{"formula": "the gas-phase reaction InEt3 + HF → InEt2F + C2H6", "xc": "CCSD(T)//PBE0-D3(BJ)", "remark": "not checked against measurements", "reaction enthalpy at 298 K [kJ/mol]": -118.7}
{"formula": "polar orthorhombic (Pca21) Hf0.5Zr0.5O2 with Y on 6.25% of the cation sites, Ge on 3.12% of the cation sites and compensating vacancies on 1.56% of the O sites", "case": "stress-free, one quasi-random Zr15Hf14Y2GeO63 cell", "xc": "HSE06", "remark": "not checked against measurements", "mean optical permittivity": 4.46}
{"formula": "amorphous SiO2 surface carrying 4.1 × 10¹⁴ OH/cm²", "case": "band of the symmetric Si-Cl stretch of Cl bonded to Si (mixed with the skeletal bend at SiH bonded to two Cl and O; one mode per cell) at the reacting site after the step O-H* + SiHCl3 → O-SiHCl2* + HCl, cell area 1.5 nm²", "xc": "r2SCAN+rVV10", "remark": "such values missed their lab check in r2SCAN+rVV10; one small patch, and a learned potential made the glass; the product may have lower forms; less sure, as it couples to atoms that were held", "harmonic wavenumber [cm-1]": 504, "harmonic wavenumber with D in place of H [cm-1]": 496}
{"formula": "tetragonal germanium dioxide", "case": "H_{i}-V_{Ge} pair, charge -2, spin 1/2, about Cs symmetry, nucleus: O with 2 Ge at 1.78 Å, 2.79 Å from the atom with the most spin, mean of 2 alike", "xc": "r2SCAN on HSE06 geometries", "remark": "in a test radical the isotropic part was over 25% off the all-electron value", "isotropic ¹⁷O hyperfine coupling a [MHz]": -9.33, "axial ¹⁷O hyperfine coupling b (A∥ = a + 2b) [MHz]": -5.94}
{"formula": "gallium", "sg": "#63", "xc": "LAK", "remark": "not checked against measurements; the lattice has imaginary phonons at 295 K in one or more functionals", "product ρλ of resistivity and mean free path (constant mean free path, along a) [×10⁻¹⁶ Ω m²]": 8.76, "product ρλ of resistivity and mean free path (constant mean free path, along b) [×10⁻¹⁶ Ω m²]": 8.58, "product ρλ of resistivity and mean free path (constant mean free path, along c) [×10⁻¹⁶ Ω m²]": 5.65, "product ρλ of resistivity and mean free path (constant mean free path, averaged over directions) [×10⁻¹⁶ Ω m²]": 7.36}
{"formula": "MoH(EtCp)2 adsorbed on Mo(110)", "xc": "rev-vdW-DF2", "shortest bond from adsorbate Mo to surface Mo [Å]": 2.65, "shortest bond from adsorbate C to surface Mo [Å]": 2.17, "shortest bond from adsorbate H to surface Mo [Å]": 1.89, "longest C-C bond length within the adsorbate [Å]": 1.53, "longest Mo-C bond length within the adsorbate [Å]": 2.43, "C-H bond length within the adsorbate [Å]": 1.14}
{"formula": "underdense amorphous InGaZnO4 of density 5.53 g/cm³", "case": "O atom (bonded to 2 In and 2 Zn; 3.28 Å from the defect) at an O vacancy holding one H (charge -1; as H on metal; the missing O was bonded to 3 In and 1 Ga; nearest metals Zn at 1.4 Å, In at 1.8 Å, In at 2.3 Å, Ga at 3.0 Å and Ga at 3.5 Å)", "xc": "LAK on r2SCAN geometries", "remark": "such values missed their lab check; a learned potential made the glass; metals trap two of the electrons, and in HSE06 such forms are almost never as stable as charge +1; includes a lasting rearrangement of the glass", "quadrupole coupling C_Q of ¹⁷O [MHz]": 2.56}
{"formula": "monoclinic hafnium oxide", "case": "B_{i}, charge +2, spin 1/2, about C1 symmetry, nucleus: O with 4 Hf at 2.08 to 2.27 Å, 2.43 Å from the atom with the most spin", "xc": "HSE06", "remark": "this charge is never the stable one", "net p spin on the atom (in its PAW sphere) [electrons]": 0.032}